Calculated properties

Compound, Space group, Case, Functional, Remark, "f_res,min from the phonon scattering phase shifts, sharp or broad resonance [THz]"
c-indium oxide, -, "nickel replacing indium, site In (S₆), q = -1, 2 unpaired spins", r2SCAN + T-matrix, not checked against measurements; the defect's scattering is probably a little low; a charged defect's resonance can depend on the cell's size; leaves out scattering by the defect's spin or reorientation, 4.1
indium gallium zinc oxide, R3m, "gold replacing zinc, ordered structure, +1 charge state", PBEsol (partly with r2SCAN force constants) + T-matrix, "not checked against measurements; the defect's scattering is probably a little low; a charged defect's resonance can depend on the cell's size; the real, disordered material conducts heat much less well", 2.0
zinc-blende indium phosphide, F4̄3m, "carbon replacing indium, q = 0, 1 unpaired e⁻, off-site C", PBEsol (partly with r2SCAN force constants) + T-matrix, not checked against measurements; leaves out scattering by the defect's spin or reorientation, 2.9
wurtzite beryllium oxide, -, "gallium replacing beryllium, charge state +1", HSE06 (partly with r2SCAN force constants) + T-matrix, not checked against measurements; the defect's scattering is probably a little low; a charged defect's resonance can depend on the cell's size, 5.2